{"formula": "the reaction CH3N(CH3)CH2CNCH3* → CH3NCCH2* + N(CH3)2* on Si-terminated CoSi2(111)", "xc": "harmonic transition-state theory on rev-vdW-DF2", "remark": "this method missed its lab check on barriers", "log10 of the forward rate constant in s⁻¹ (200 °C)": 6.3, "log10 of the forward rate constant in s⁻¹ (300 °C)": 7.7, "log10 of the forward rate constant in s⁻¹ (400 °C)": 8.6, "log10 of the backward rate constant in s⁻¹ (300 °C, per site at unit coverages)": 3.3}
{"formula": "bare Cu(111)", "case": "RuO4 adsorbed on a full inhibitor layer of methanesulfonic acid (bound by MeSO3H → CH3SO3* + ½ H2; 5.4 per nm²), less one molecule per cell,, 1.48 nm² cell, gas at 10 Pa", "xc": "transition-state theory on rev-vdW-DF2//r²SCAN+rVV10", "remark": "not checked against measurements; the inhibitors move aside, over an unknown barrier; the reference layer relaxed to a lower form; with estimated vibrations", "log10 of the equilibrium fractional coverage by the intact molecule, ignoring reactions (250 °C)": -1.1}
{"formula": "fragmentation of an isolated GeF2(NH2)2 molecule into GeF2(NH2)⁻ and NH2 upon electron attachment", "xc": "ωB97M-V//ωB97X-D3(BJ)", "remark": "not checked against measurements", "thermochemical threshold energy at 0 K [eV]": 0.94}
{"formula": "gas-phase adduct of IrCl3 with NH3 preceding oxidative addition to form IrH(NH2)Cl3", "case": "spin triplet", "xc": "ωB97M-V//ωB97X-D3(BJ)", "remark": "not checked against measurements; strong spin-orbit coupling is left out", "enthalpy at 298 K relative to the separated reactants [kJ/mol]": -175.2}
{"formula": "bare Mo(110) versus hydroxylated monoclinic ZrO2(-111), with 4.5 bridging OH per nm²", "case": "initial uptake of MoOF4 with no inhibitor, precursor at 10 Pa", "xc": "transition-state theory on rev-vdW-DF2//r²SCAN+rVV10 (no better than guessing on published processes)", "remark": "this method missed its lab check on sticking probabilities; first steps on ideal surfaces, not a film's selectivity; this approach missed its lab check on selectivity; uptake on Mo(110) may be too high; uptake on ZrO2 may be too high", "log10 of the uptake rate on Mo(110) over that on ZrO2 (250 °C)": 0.0, "log10 of the uptake rate on Mo(110) over that on ZrO2 (400 °C)": 0.0, "log10 of the uptake rate on Mo(110) over that on ZrO2 (550 °C)": 0.0}
{"formula": "the gas-phase reaction SiCl3(OH) → SiCl2(OH) + Cl", "xc": "a collision-limit estimate on CCSD(T)//PBE0-D3(BJ)", "remark": "not checked against measurements", "log10 of an upper bound on the high-pressure rate constant in s⁻¹ (200 °C)": -33.7, "log10 of an upper bound on the high-pressure rate constant in s⁻¹ (300 °C)": -24.8, "log10 of an upper bound on the high-pressure rate constant in s⁻¹ (400 °C)": -18.5}
{"formula": "low quartz (silica)", "case": "O_i defect, charge +1, spin 1/2, about C1 symmetry, nucleus: O with 1 O at 1.31 Å and 1 Si at 1.78 Å, with the most spin", "xc": "DD-PBE0 on HSE06 geometries", "isotropic ¹⁷O hyperfine coupling a [MHz]": -57.8, "axial ¹⁷O hyperfine coupling b (A∥ = a + 2b) [MHz]": -89.2, "quadrupole coupling eQVzz/h of ¹⁷O [MHz]": -13.8, "net spin on the atom (in its Voronoi cell) [electrons]": 0.487}
{"formula": "hydroxylated (0001) face of hexagonal wurtzite ZnO with OH in bridging positions at 5.6 groups per nm²", "case": "reaction O-H* + RuO4 → O-RuO3(OH)*, 1.08 nm² of surface per supercell", "xc": "rev-vdW-DF2//r²SCAN+rVV10", "remark": "r2SCAN+rVV10 missed its lab check on barriers; a higher saddle may lie on the way; the path was followed in a higher electronic state; the polar slab has an unscreened field", "transition-state energy (relative to the separated reactants) [eV]": -0.55}
{"formula": "reaction MoCp2Cl2* + O* → Mo(cyclo[CCHCHCHCH])CpCl2* + OH* on Mo(110)", "xc": "rev-vdW-DF2", "remark": "this method missed its lab check; the path may rise further; the barrier may be far too high, as the path may not begin at the reactant's lowest pose; only an estimate, as no saddle converged; further bonds break past the saddle", "activation barrier from the separately adsorbed reactants [eV]": 0.85}
{"formula": "silicon (100) surface, 2×1 dimer reconstruction, with one hydrogen atom on each dimer atom", "case": "SiHCl3 adsorbed, 1.18 nm² of surface per supercell", "xc": "rev-vdW-DF2//r²SCAN+rVV10", "remark": "not checked against measurements", "molecular adsorption energy (negative if bound) [eV]": -0.31}
{"formula": "the aqueous cleavage of the Si-N bond of Si(NH2)2(OH)-N(SiH3)2 (a cluster model of silicon nitride) by HF2⁻", "case": "3 further explicit waters, etchant at 1 mol/L, associative path", "xc": "r²SCAN-D4/SMD//B3LYP-D4", "remark": "this method missed its lab check; probably overstates the barrier, as another protonated group would leave first; ωB97M-V's Si-N barriers are far below those from measured etch rates", "Gibbs energy barrier at 25 °C (largest rise from the reactants or any minimum reached first) [kJ/mol]": 54.8, "log10 of the Eyring rate per bond in s⁻¹ (25 °C, 1 mol/L of etchant)": 3.2}
{"formula": "clean InP(110) surface", "case": "O atom (bonded to H and C) of intact adsorbed acetic acid, areal coverage of 0.68 per square nanometer", "xc": "r²SCAN ΔSCF on r²SCAN+rVV10 geometries", "remark": "not checked against measurements; less sure, as electrons probably drifted into a level that the hole pulls down", "core-level O 1s binding-energy shift (relative to O bonded to H and C in gaseous AcOH) [eV]": -1.36, "final-state (screening) part of the O 1s shift (relative to O bonded to H and C in gaseous AcOH) [eV]": -2.28}
{"formula": "BaF2(111)", "case": "top Ba atom (originally bonded to 7 F) carrying 1 PEt3, 1.48 nm² cell", "xc": "r²SCAN+rVV10", "Bader charge of the Ba atom [e]": 1.71, "total Bader charge of the ligands [e]": 0.04, "outward displacement of the Ba atom [Å]": 0.03, "length of the Ba atom's shortest bond to the surface [Å]": 2.64, "number of the Ba atom's remaining bonds to the surface": 7}
{"formula": "amorphous Si3N4 with 4.3 NH2 and 4.3 NH per nm²", "case": "reaction [CHO2]* + Mo(CO)6 → [CHO2]Mo(CO)5* + CO at a full inhibitor layer of HCOOH (bound by HCOOH + NH2* → CHO2* + NH3; 4.3 per nm²), 1.16 nm² cell", "xc": "rev-vdW-DF2//r²SCAN+rVV10", "remark": "not checked against measurements; its edge-sharing tetrahedra may be unusually reactive; one patch of a glass that a learned potential made; the separated products may be too high; the slab has a lower form", "reaction energy (from the separated reactants to the separated products) [eV]": 0.60}
{"formula": "amorphous WO3 with 4.1 OH per nm² (a model of tungsten's native oxide)", "case": "reaction pyridine → C5H4N* + H* (by C-H scission), 1.46 nm² cell, gas at 10 Pa", "xc": "transition-state theory on rev-vdW-DF2//r²SCAN+rVV10", "remark": "this method missed its lab check on sticking probabilities; a lower path may exist; one patch of a glass that a learned potential made; the product can fall back, so it assumes a further step that takes 1 s; with estimated vibrations", "log10 of the net rate per site in s⁻¹, ignoring competing reactions (150 °C)": -19.8, "log10 of the net rate per site in s⁻¹, ignoring competing reactions (250 °C)": -18.4, "log10 of the net rate per site in s⁻¹, ignoring competing reactions (350 °C)": -17.4, "log10 of the net rate per site in s⁻¹, ignoring competing reactions (450 °C)": -16.7}
{"formula": "the reaction SiHN(C(CH3)(NCH3))(CH3)* → SiN(C(CH3)(NCH3))(CH3)* + H* on Si-terminated NiSi2(111)", "xc": "optB88-vdW//rev-vdW-DF2", "remark": "the same calculation in rev-vdW-DF2 missed its lab check", "activation barrier from the adsorbed reactant [eV]": 0.51}